Calculated properties

We ran r2SCAN+rVV10 on Ag<sub>3</sub>KLi<sub>2</sub>S<sub>3</sub> in P6<sub>3</sub>22 and found that its net magnetic moment μ is 0.00 μ_B/atom.